DFT results

ReMoSe4 (Pmmn, orthorhombic), 2D sheet, thickness of 4 layers
functional: rev-vdW-DF2
DOS near E_F (about ±0.2 eV): 0.479 states/eV per atom

Ga2Pd2YBa (P-3m1, trigonal), (11-20) surface, slab thickness = 9.0 Å
functional: DFT (r2SCAN)
DOS near E_F (about ±0.2 eV): 0.744 states/eV per atom